Calculated properties

Calculations on Tl3BrCl2 in No. 71 with r2SCAN+rVV10 shifted to the HSE06 gap yield a refractive index extrapolated to infinite wavelength of 2.13, an ion-clamped dielectric constant of 4.55, a real part of the complex refractive index at 589 nm of 2.24, a long-wavelength birefringence of 0.004, a birefringence (λ = 589 nm) of 0.006 and a V-number of 13. Calculations on BaSrHf2O6 in No. 121 with r2SCAN yield a hole effective mass in the ab plane of 3.1 m₀ and a hole effective mass along c of 1.6 m₀. Calculations on Tm2Co3Ga9 in No. 63 with r2SCAN yield an average partial charge on thulium by Bader partitioning of 1.52 e, an average partial charge on cobalt by Bader partitioning of -0.57 e and an average partial charge on gallium by Bader partitioning of -0.15 e. With r2SCAN+rVV10, we obtain for CsSrSbCl6 in No. 149 a hole effective mass in the ab plane of 23 m₀ and a hole effective mass along c of 19 m₀. Calculations on CsP7 in No. 57 with r2SCAN+rVV10 yield an energy above the convex hull of 0.0 meV atom⁻¹, a cohesive energy of 3.46 eV/atom and a density ρ of 2.78 g/cm³. Calculations on rubidium hydrogen selenate in No. 1 with r2SCAN yield a minimum hydrogen–oxygen bond distance d_min of 1.02 Å, a minimum selenium–oxygen bond distance d_min of 1.62 Å and a minimum rubidium–oxygen bond distance d_min of 2.86 Å. With r2SCAN, we obtain for Mg4Pd2CuAu in No. 166 a bulk modulus B of 94 GPa. With r2SCAN+U+rVV10, we obtain for SrMnI4 in No. 12 a mean Sr Bader volume of 20.0 Å³, a mean Mn Bader volume of 14.3 Å³ and a mean I Bader volume of 50.4 Å³. Calculations on Ca3Mg7Pd4 in No. 12 with r2SCAN yield a C_abs/V of a small sphere in water (400–700 nm) of 33 μm²/μm³ and a C_abs/V of a small sphere in water (700–1350 nm) of 2.9 μm²/μm³. Calculations on Ba3O2(PO4) in Cm with r2SCAN yield a VB1–VB2 splitting in the spin channel of the VBM of 0.02 eV. Calculations on NbPd4Zn5 in No. 123 with r2SCAN yield an imaginary part of the dielectric constant due to interband transitions at 3 eV of 12 and an imaginary part of the dielectric constant due to interband transitions at 5 eV of 7.3. Calculations on BaAlPbH in No. 156 with r2SCAN+rVV10 yield a mean Ba Bader volume of 28.3 Å³, a mean Al Bader volume of 13.2 Å³, a mean Pb Bader volume of 46.3 Å³ and a mean H Bader volume of 11.4 Å³. With r2SCAN + SOC, we obtain for Hg2PBrCl in No. 12 a r²SCAN bandgap including SOC of 1.54 eV. Calculations on K4U3PuO12 in No. 12 with r2SCAN+U yield a 3p orbital population per K atom (occupied states) of 6.0, a band center ε_3p − E_VBM of occupied K states of -12.97 eV, a 6d orbital population per U atom (occupied states) of 1.6, a band center ε_6d − E_VBM of occupied U states of -3.92 eV, a 5f orbital population per U atom (occupied states) of 2.5 and a band center ε_5f − E_VBM of occupied U states of -2.02 eV. Calculations on CoInCl6 in No. 5 with r2SCAN+U+rVV10 yield a valence-band density-of-states effective mass of 7.2 m₀, an effective density of states in the valence band at 300 K of 4.8e+20 cm^-3 and an energy offset between the first and second valence bands of 0.05 eV. Calculations on Rb2Cd2SeS2 in No. 12 with r2SCAN yield an E_g (r2SCAN, no SOC) of 1.28 eV.